{"formula": "thallium aluminum sulfide (TlAlS2)", "sg": "#15", "xc": "HSE06 hybrid DFT", "calculated minimum vertical gap between the valence and conduction bands [eV]": 2.61, "calculated E_gap with SO coupling [eV]": 2.31, "calculated min. direct gap (incl. SOC) [eV]": 2.39}
{"formula": "calcium indium germanide (Ca2InGe)", "sg": "#38", "xc": "r2SCAN meta-GGA", "average partial charge on calcium by Bader partitioning [e]": 1.37, "average partial charge on indium by Bader partitioning [e]": -1.11, "average partial charge on germanium by Bader partitioning [e]": -1.62}
{"formula": "zirconium iron silicide (Zr2Fe3Si)", "sg": "#194", "xc": "r2SCAN meta-GGA", "Vzz at the Zr nucleus [×10²¹ V/m²]": -1.97, "quadrupole asymmetry parameter for zirconium": 0.00, "Zr NQCC (absolute value) [MHz]": 8.39, "highest Zr NQR frequency [MHz]": 2.52, "Vzz at the Fe nucleus [×10²¹ V/m²]": -3.75, "quadrupole asymmetry parameter for iron": 0.24}
{"formula": "C10H21NO7Zn", "sg": "P-1", "xc": "r²SCAN+rVV10", "hole effective mass mh* at 18° from [100] [m₀]": 6.1, "hole effective mass along a direction 9° from [1−10] [m₀]": 23}
{"formula": "CaYPd intermetallic", "sg": "#12", "xc": "r2SCAN meta-GGA", "atomic volume [Å^3/atom]": 29.7}
{"formula": "La3Ag3Al8 intermetallic", "sg": "#71", "xc": "r2SCAN meta-GGA", "ρλ product along the least favorable axis [×10⁻¹⁶ Ω m²]": 53.1}
{"formula": "gallium phosphide (GaP)", "sg": "#136", "xc": "HSE06 hybrid DFT", "calculated minimum vertical gap between the valence and conduction bands [eV]": 2.09, "calculated E_gap with SO coupling [eV]": 1.83, "experiment": "GaP (F-43m): smallest direct gap 2.77 eV (298 K, spectroscopic ellipsometry); GaP (cubic, F-43m): band gap 2.26 eV (300 K)"}
{"formula": "YNi2In3 intermetallic", "sg": "#191", "xc": "r2SCAN meta-GGA", "reflectivity (450 nm) [%]": 50, "reflectivity (550 nm) [%]": 50, "reflectivity (633 nm) [%]": 47, "reflectivity (650 nm) [%]": 47}
{"formula": "rubidium actinium neptunium oxide (Rb2AcNp2O7)", "sg": "#4", "xc": "r²SCAN+U", "Vzz at the Ac nucleus [×10²¹ V/m²]": 32.2, "quadrupole asymmetry parameter for actinium": 0.12}
{"formula": "yttrium magnesium carbide (Y3MgC3)", "sg": "#51", "xc": "r²SCAN+rVV10", "average interband contribution to Im(ε) in the 800–2500 nm range": 22}
{"formula": "YMg9Cu2 intermetallic", "sg": "#141", "xc": "r2SCAN meta-GGA", "enthalpy of formation [eV atom⁻¹]": -0.03}
{"formula": "LaTi2Pt2 intermetallic", "sg": "#139", "xc": "r2SCAN meta-GGA", "Vzz at the La nucleus [×10²¹ V/m²]": 7.51, "quadrupole asymmetry parameter for lanthanum": 0.00, "La NQCC (absolute value) [MHz]": 37.4, "highest La NQR frequency [MHz]": 8.02, "Vzz at the Ti nucleus [×10²¹ V/m²]": 2.64, "quadrupole asymmetry parameter for titanium": 0.00}
{"formula": "LaRh2Ga", "sg": "R-3m", "xc": "r2SCAN meta-GGA", "atomic volume [Å^3/atom]": 19.6}
{"formula": "Ca5Bi3O", "sg": "I4/mcm", "xc": "r²SCAN+rVV10", "ε2 at 3 eV excluding the intraband (Drude) term": 20, "ε2 at 5 eV excluding the intraband (Drude) term": 6.3}
{"formula": "Na3BiMg2O6", "sg": "C2/m", "xc": "r2SCAN meta-GGA", "average partial charge on sodium by Bader partitioning [e]": 0.86, "average partial charge on bismuth by Bader partitioning [e]": 2.50, "average partial charge on magnesium by Bader partitioning [e]": 1.75, "average partial charge on oxygen by Bader partitioning [e]": -1.43}
{"formula": "magnesium hafnium tungsten oxide (MgHfWO6)", "sg": "#102", "xc": "r2SCAN meta-GGA", "B/G": 1.95, "vl [km s⁻¹]": 6.35, "transverse speed of sound [km s⁻¹]": 3.50, "average speed of sound [km s⁻¹]": 3.90, "Debye temperature [K]": 515, "minimum phonon thermal conductivity [W/m-K]": 1.5}
{"formula": "TaO(AsO4)", "sg": "Pnma", "xc": "r²SCAN shifted to the HSE06 gap", "long-wavelength refractive index": 1.81, "ε∞": 3.28, "real refractive index (589 nm)": 1.85, "static electronic birefringence": 0.067, "birefringence Δn at 589 nm": 0.078, "Abbe number (νd)": 31}
{"formula": "KCdBe2F8", "sg": "C2/m", "xc": "r2SCAN meta-GGA", "Vzz at the Be nucleus [×10²¹ V/m²]": 0.38, "quadrupole asymmetry parameter for beryllium": 0.09, "Be NQCC (absolute value) [MHz]": 0.488, "highest Be NQR frequency [MHz]": 0.244}
{"formula": "BaGeSi", "sg": "#47", "xc": "r2SCAN meta-GGA", "reflectivity (450 nm) [%]": 41, "reflectivity (550 nm) [%]": 36, "reflectivity (633 nm) [%]": 34, "reflectivity (650 nm) [%]": 34}
{"formula": "NH4SbF6", "sg": "#15", "xc": "r²SCAN+rVV10", "electron effective mass m* [m₀]": 0.82}
{"formula": "orthorhombic Ca2Si", "xc": "r2SCAN meta-GGA", "energy above the hull (EAH) [meV per atom]": 0.0, "cohesive energy [eV atom⁻¹]": 3.49, "calculated density [g/cm3]": 2.18, "experiment": "density 2.17 g/cm³ (PbCl2 type)"}
{"formula": "MoSn2 intermetallic", "sg": "#140", "xc": "r2SCAN meta-GGA", "shear modulus G [GPa]": 83.9, "Young's modulus (Y) [GPa]": 206, "transverse contraction ratio": 0.23, "calculated density [g/cm3]": 8.88, "bulk modulus B [GPa]": 127, "AU": 0.03}
{"formula": "Ag2Ga2Bi intermetallic", "sg": "#139", "xc": "r2SCAN meta-GGA", "hyperbolic bandwidth [eV]": 0.00, "average interband contribution to Im(ε) in the 800–2500 nm range": 40}
{"formula": "Ta2VPt intermetallic", "sg": "#40", "xc": "r2SCAN meta-GGA", "shear modulus G [GPa]": 112, "Young's modulus (Y) [GPa]": 288, "transverse contraction ratio": 0.29, "calculated density [g/cm3]": 15.6, "bulk modulus B [GPa]": 227, "AU": 0.46}
{"formula": "francium sodium actinium fluoride (Fr2NaAcF6)", "sg": "#225", "xc": "r²SCAN shifted to the HSE06 gap + SOC", "E_onset (direct absorption, α = 10/μm) [eV]": 8.81, "direct contribution to the absorption coefficient at 589 nm [per μm]": 0.00, "ideal solar conversion efficiency of a 0.5 micron thick PV cell without phonon-assisted absorption [%]": 0.0}
{"formula": "cesium sodium technetium chloride (CsNaTcCl6)", "sg": "#163", "xc": "r²SCAN+rVV10", "atomic volume [Å^3/atom]": 32.7}
{"formula": "BaNi2F8", "sg": "C2", "xc": "HSE06 hybrid DFT", "calculated minimum vertical gap between the valence and conduction bands [eV]": 2.99}
{"formula": "barium zinc plutonium oxide (Ba3ZnPu2O9)", "sg": "#164", "xc": "r²SCAN+U", "average partial charge on barium by Bader partitioning [e]": 1.59, "average partial charge on zinc by Bader partitioning [e]": 1.39, "average partial charge on plutonium by Bader partitioning [e]": 2.52, "average partial charge on oxygen by Bader partitioning [e]": -1.25}
{"formula": "Fe3Sn4 intermetallic", "sg": "#12", "xc": "r2SCAN meta-GGA", "Fe–Fe nearest-neighbor distance [Å]": 2.57, "minimum iron–tin bond distance d_min [Å]": 2.62}
{"formula": "Zr4C2Bi", "sg": "#166", "xc": "r2SCAN meta-GGA", "Bi 6p orbital occupancy per atom": 3.5, "bismuth 6p band centre (filled states only, Fermi level at zero) [eV]": -3.66}
{"formula": "Am2(CN2)Cl2", "sg": "#12", "xc": "r²SCAN shifted to the HSE06 gap", "refractive index at 589 nm at 22° to the c axis": 2.50, "refractive index at 589 nm for light polarized along b": 2.65, "refractive index at 589 nm in a direction 13° from the a axis": 2.78}
{"formula": "zirconium cobalt nitride (Zr4Co2N)", "sg": "#227", "xc": "r2SCAN meta-GGA", "incompressibility [GPa]": 153}